First-principles data

HSEsol gives CuPS3 (space group C222) a net magnetization of 0.00 Bohr magnetons per atom.
DFT-r2SCAN gives LaMgPd (space group P-62m) a net magnetization of 0.00 Bohr magnetons per atom.
DFT-PBE predicts that CsI (space group I4/mmm) has a net magnetization of 0.00 Bohr magnetons per atom.
DFT-r2SCAN predicts that CsMgPO4 (space group Pnma) has a net magnetization of 0.00 Bohr magnetons per atom.
r2SCAN+rVV10 predicts that KAlS2 (space group I-42d) has a net magnetization of 0.00 Bohr magnetons per atom.
DFT-r2SCAN predicts that Tb2Rh3Si (space group R-3m) (remark: 4f moments left out) has a net magnetization of 0.00 Bohr magnetons per atom.
DFT-r2SCAN predicts that BaHgPb (space group P63/mmc) has a net magnetization of 0.00 Bohr magnetons per atom.
r2SCAN+U gives CuNi4O8 (space group Cm) (remark: the magnetic order is undecided) a net magnetization of 0.08 Bohr magnetons per atom.
DFT-PBE predicts that Sm3Mg3Ag2In (space group P-62m) (remark: 4f moments left out) has a net magnetization of 0.00 Bohr magnetons per atom.
r2SCAN+D4 gives Li2SiO3 (space group Cmc21) a net magnetization of 0.00 Bohr magnetons per atom.
DFT-r2SCAN predicts that ScCoAl2 (space group Cmcm) has a net magnetization of 0.00 Bohr magnetons per atom.
r2SCAN+U+rVV10 gives BaVCl3 (space group P21/m) a net magnetization of 0.00 Bohr magnetons per atom.
DFT-r2SCAN predicts that RbPdAuCl4 (space group P2/c) has a net magnetization of 0.00 Bohr magnetons per atom.
r2SCAN+U predicts that LiNi2O4 (space group Imma) has a net magnetization of 0.14 Bohr magnetons per atom.
DFT-PBE predicts that Ti5NbSb2 (space group P-4m2) has a net magnetization of 0.00 Bohr magnetons per atom.
DFT-PBEsol gives Cs4BaU3O12 (space group Im-3) a net magnetization of 0.00 Bohr magnetons per atom.
HSEsol gives SrCaP2Se6 (space group P-1) a net magnetization of 0.00 Bohr magnetons per atom.
DFT-HSE06 gives AgCuIn2S4 (space group I-4) a net magnetization of 0.00 Bohr magnetons per atom.
DFT-r2SCAN predicts that K2Mg4Cd13 (space group R3m) has a net magnetization of 0.00 Bohr magnetons per atom.
DFT-r2SCAN gives CaZnAl (space group P-6m2) a net magnetization of 0.00 Bohr magnetons per atom.
DFT-PBE gives Np2AsPo (space group R-3m) a net magnetization of 1.04 Bohr magnetons per atom.
DFT-r2SCAN gives Pt(O2)F6 (space group P-1) a net magnetization of 0.00 Bohr magnetons per atom.
r2SCAN+rVV10 predicts that Cs2P2Se6 (space group Immm) has a net magnetization of 0.00 Bohr magnetons per atom.
DFT-r2SCAN gives K3NbO2(O2)2 (space group P-42m) a net magnetization of 0.00 Bohr magnetons per atom.